{"formula": "In5AlNAs5", "sg": "Cm", "xc": "PET-OMat-S (machine-learned potential)", "compression modulus [GPa]": 55}